Calculated properties

Compound	Space group	System	Functional	Remark	Result	expt.
ScHfNi intermetallic	-	slab cut parallel to the (001) plane, approximately 8 Å thick, indexed in the ordered unit cell, with Si on the outermost Sc sites	r2SCAN	doubtful: the average over energy may be far from the value at the Fermi level itself, and can even change the other way	density of states within about 0.2 eV of the Fermi level 0.740 states/eV per atom	-
lanthanum bismuth telluride LaBiTe	Pnma, #62	-	HSE12s	-	computed smallest direct gap 0.712 eV	-
melilite-type CuBa2Ge2O7(100) surface	-	thickness t = 8.5 Å	PBEsol+U	-	electron affinity 2.94 eV	-
Pd2PtIrCo4Si4	I-42m, #121	-	OFR2	-	computed band gap 0.00 eV	-
CdPbOCl2(010) surface	P21/c, #14	thickness t = 12.0 Å	BEEF-vdW	-	electron affinity 3.84 eV	-
tungsten indium oxide WInO4	Cmmm, #65	neutral vacancy on the W sublattice (V_{W}), 24-atom supercell, referenced to the pure elements	optB88-vdW	doubtful: it includes the strain energy of another functional's geometry	defect formation energy 6.50 eV	-
PdBa2PH	P21/m, #11	-	r2SCAN	-	volume 25.6 Å³/atom	-
GdCd2 intermetallic	P6/mmm, #191	-	LDA (VWN)	-	density of states within about 0.4 eV of the Fermi level 1.689 states/eV per atom; spin polarisation near the Fermi level -55.84 %; largest spin moment on one atom 7.031 μB	-
TiIrGe	Pnma	neutral Ti-on-Ge antisite, 24-atom cell	r2SCAN+SOC	-	density of states within about 0.4 eV of the Fermi level 0.618 states/eV per atom	-
Ca3Pd2Ag	P4/mmm	(110) surface, 5.0 Å film	HSE06	doubtful: it includes the strain energy of another functional's geometry	surface energy 0.61 J/m2	-
Mg3ScNi4 intermetallic	P4/mmm, #123	(110) facet, thickness t = 4.4 Å	r2SCAN+rVV10	-	surface energy 1.43 J/m2	-
HgMg7S2Te6	Pm, #6	-	HSE06	doubtful: it includes the strain energy of another functional's geometry	energy of mixing from Mg4STe3 and Hg4STe3 in the R3m structure -10.08 meV/atom	-
lanthanum scandium platinum silicide La2ScPt3Si4	P-4m2, #115	neutral Sc-on-Pt antisite defect (Sc_{Pt}) (5-fold site), 30-atom supercell, referenced to the pure elements	r2SCAN	-	defect formation energy 2.81 eV	-
chalcopyrite CdGeP2	I-42d	-	r2SCAN+rVV10	-	computed widest gap near the Fermi level 1.305 eV; computed gap between filled and empty levels 1.305 eV	band gap 1.72 eV (chalcopyrite, 298 K, direct)
BaMgAg	P4/nmm	(100) surface, 7.0 Å film	HSE12s	-	computed band gap 0.00 eV	-
Ti7Co3 intermetallic	P63mc, #186	neutral interstitial H (H_{i}), 40-atom simulation cell, Ti-rich chemical potentials	r2SCAN	-	defect formation energy -0.45 eV	-
TiAl intermetallic	Pmma, #51	substitutional Zr impurity at the Ti site (Zr_{Ti}) (next to 6 Al and 6 Ti), substituted fraction x = 1/16	PET-MAD-S 1.6 (machine-learned potential)	-	substitution energy 0.30 eV	-
Cu3AsS4	P-43m, #215	substitutional Pb impurity at the Cu site (Pb_{Cu}), substituted fraction x = 1/12	LDA	doubtful: it includes the strain energy of another functional's geometry	substitution energy 1.19 eV	-
W4Mo3 intermetallic	C2/m, #12	(001) facet, thickness t = 10.4 Å	HSE06	doubtful: it includes the strain energy of another functional's geometry	surface energy 4.25 J/m2	-
ordered W0.625Mo0.375	P4/mmm, #123	neutral vacancy on the W sublattice (V_{W}) (site 1 of 3), 32-atom simulation cell, Mo-rich chemical potentials	PBEsol	-	defect formation energy 3.20 eV	-
CdBeSi2P4	I-4, #82	-	r2SCAN	-	energy of formation -0.32 eV/atom	-
NaAlSe2	I4/mcm	(100) surface, 15.1 Å film	optB86b-vdW	-	ionization energy 6.21 eV	-
Ca2ZrPd9 intermetallic	P4/mmm, #123	neutral native Pd interstitial (Pd_{i}), 24-atom supercell, referenced to the pure elements	OFR2	doubtful: it includes the strain energy of another functional's geometry	defect formation energy 1.50 eV	-
Sc2Zr2Ag	I4/mmm	neutral Ag vacancy, 25-atom cell	r2SCAN	-	mean outward shift of the defect site's first shell of neighbours -0.006 Å; largest shift of a host atom 0.069 Å	-
lithium tetracyanoborate	P4̄3m	zinc at the boron position, 1 of 4 replaced	r2SCAN	-	net spin moment of the cell 1 μB; largest spin moment on one atom 0.108 μB	-
potassium thallium chloride KTlCl2	R-3m, #166	neutral native Cl interstitial (Cl_{i}), calculated in a cell of 28 atoms	PBEsol	-	net spin moment of the cell 1 μB; largest spin moment on one atom 0.170 μB	-
Ag2CuAsO4	P1	H substituting for O (site 3 of 4), 1 in 16	PBEsol	doubtful: the moment doesn't fit the electron count, so bands are partly filled on this k-mesh	net spin moment of the cell 0.860 μB; largest spin moment on one atom 0.329 μB	-
Ni7Ag2 intermetallic	P-31m, #162	neutral vacancy on the Ni sublattice (V_{Ni}) (next to 6 Ag and 6 Ni), 27-atom simulation cell, Ni-rich chemical potentials	r2SCAN	doubtful: it includes the strain energy of another functional's geometry	defect formation energy 0.36 eV	-
indium manganese titanium sulfide InMnTiS3	Cmcm, #63	neutral S-on-Ti antisite defect (S_{Ti}), 36-atom supercell, referenced to the pure elements	r2SCAN	not the ground state; doubtful	defect formation energy 6.04 eV	-
low-temperature orthorhombic NiLa2O4	-	substitutional Pb impurity at the La site (Pb_{La}), x_Pb = 12.5%	optB86b-vdW	doubtful	net spin moment of the cell 3.366 μB; largest spin moment on one atom 0.663 μB	-
barium niobium nitride Ba2NbN3	C2/c, #15	(001) facet, thickness t = 6.6 Å	HSE06	-	computed band gap 2.59 eV	-
La2Cl5At	Pm, #6	neutral vacancy on the Cl sublattice (V_{Cl}) (site 5 of 5), 32-atom supercell, referenced to the pure elements	LDA	doubtful: it includes the strain energy of another functional's geometry	defect formation energy 4.34 eV	-